Calculated properties

formula  space group  case  method  work function Φ [eV]
ZrSi2-type hafnium digermanide (001)  -  3.8 Å film  vdW-DF  4.27
monoclinic Li4 Mg1 (100)  C2/m, #12  6.8 Å film  GGA-PBE  3.08
rhombohedral C3 Ta3 Ti1 (11-20)  R3m, #160  6.1 Å film  GGA-PBE  3.41
delta′-dititanium nitride (001)  I41/amd, #141  6.6 Å film  rev-vdW-DF2  3.70
tetragonal Cu4 Zn1 (110)  I4/m, #87  8.2 Å film  revPBE  3.80
orthorhombic Co1 Ni1 Si2 (010)  Pmc21, #26  17.2 Å film  r²SCAN  4.16
β-lithium aluminide (110)  Fd-3m, #227  9.0 Å film  GGA-PBEsol  4.13
monoclinic Ag1 Cu1 F4 (001)  P21/c, #14  8.0 Å film  GGA-PBE  6.48